DFT results

HZO (HfZrO4) (Pc, #7), Ti incorporated on the Hf sublattice neighboring C incorporated on the O sublattice (Ti_Hf–C_O), polar orthorhombic phase, Hf and Zr in alternate (001) planes, charge -1, spin 1/2, on the O site with 2 Hf and 1 Zr at a mean 2.11 Å, about C1 symmetry, nucleus: Zr with 6 O at 2.03 to 2.32 Å and 1 C at 2.27 Å, 2.27 Å from the atom with the most spin by DD-PBE0 on HSE06 geometries (remark: hardly checked against measurements for such a metal; this charge is never the stable one; the isotropic part is numerically unsure by about 3 MHz; the isotropic part lacks core polarization) -> ⁹¹Zr Fermi contact term A_iso -1.22 MHz
gallium zinc oxide (amorphous, 1 Ga per 1 Zn), O atom (bonded to 2 Ga and 1 Zn; 3.13 Å from the defect) at interstitial H (charge -1; as H on metal; nearest metals Zn at 1.6 Å, Zn at 1.8 Å, Ga at 2.9 Å, Zn at 3.2 Å and Zn at 3.3 Å) by DFT-r2SCAN (remark: such values missed their lab check; a learned potential made the glass; usually not the lowest form at this charge) -> ¹⁷O quadrupole coupling constant (C_Q) 6.20 MHz, quadrupole asymmetry parameter η 0.60
a-InGaZnO4 with OH coverage of 6.9 nm⁻², surface O atom (bonded to Ga and In, and to Zr of the adsorbate; 0.4 Å below the adsorbate-free surface's top heavy atom) beside the adsorbed product of the step O-Zr(C5H5)(NMe2)2* + H2O → O-Zr(C5H5)(NMe2)(OH)* + HNMe2 (earlier: ZrCp(NMe2)3 binds at O-H and loses NMe2 as HNMe2), adsorbed at an areal density of 0.86/nm² by r2SCAN ΔSCF on r2SCAN+rVV10 geometries (remark: its lab check passed, but had no case like this; one small patch, and a learned potential made the glass; the surface is metastable, as it has a lower form; the product may have lower forms) -> O 1s BE (vs. E_vac of the adsorbate-free surface, one-point calibration to experiment) 534.77 eV, O 1s core-level shift with respect to the substrate line 0.23 eV, ΔBE_initial(O 1s) vs. substrate peak 0.03 eV, final-state contribution to the O 1s core-level shift relative to the substrate peak 0.20 eV
N on O's site with added H near the interface of amorphous Al2O3 on amorphous InGa3Zn2O8, 2.5 Å into the amorphous InGa3Zn2O8 from interface 1 by DFT-HSE06 (remark: one site in one model; the passivant doesn't stay bonded at the defect) -> M_tot (spin) for charge state +4 2 μ_B, largest atomic Hirshfeld spin population, on N, charge state +4 1.24 μ_B